Computed values

With r2SCAN, we obtain for a Ga atom (bonded to 5 O; 2.59 Å from the defect) at an O vacancy (charge +2; the missing O was bonded to 3 Ga; nearest metals Ga at 2.6 Å, Ga at 2.7 Å, Ga at 2.8 Å, Ga at 3.0 Å and Ga at 3.4 Å) in amorphous Ga-Zn oxide (Ga:Zn = 5:1) (remark: such values missed their lab check; a learned potential made the glass) a gallium-71 quadrupolar coupling C_Q of 34.7 MHz and an electric field gradient asymmetry parameter of 0.53.
With HSE06 on r²SCAN geometries, we obtain for a Ga atom (bonded to 4 O; 3.86 Å from the defect) at an O vacancy (charge +2; the missing O was bonded to 2 Ga and 1 Zn; nearest metals Zn at 2.2 Å, Ga at 2.9 Å, Ga at 3.4 Å, Ga at 3.4 Å and Zn at 3.4 Å) in amorphous Ga-Zn oxide (Ga:Zn = 2:1) (remark: such values missed their lab check; a learned potential made the glass; includes a lasting rearrangement of the glass) a gallium-71 quadrupolar coupling C_Q of -23.4 MHz.
With LAK on r²SCAN geometries, we obtain for a Ga atom (bonded to 4 O; 2.93 Å from the defect) at interstitial H (charge -1; as a hydroxyl; nearest metals Ga at 2.5 Å, In at 2.6 Å, Ga at 2.8 Å, In at 2.9 Å and Ga at 2.9 Å) in amorphous In-Ga oxide (In:Ga = 1:2) (remark: such values missed their lab check; a learned potential made the glass; metals trap two of the electrons, and in HSE06 such forms are almost never as stable as charge +1; includes a lasting rearrangement of the glass) a gallium-71 quadrupolar coupling C_Q of 5.8 MHz.
Calculations on a Ga atom (bonded to 6 O; to 5 O without the defect; 3.22 Å from the defect) at interstitial H (charge -1; as H on metal; nearest metals Ga at 1.5 Å, Ga at 2.5 Å, Ga at 2.8 Å, Ga at 3.2 Å and Ga at 3.4 Å) in glassy Ga₂O₃ with r2SCAN (remark: such values missed their lab check; a learned potential made the glass; usually not the lowest form at this charge) yield a gallium-71 quadrupolar coupling C_Q of 6.8 MHz and an electric field gradient asymmetry parameter of 0.47.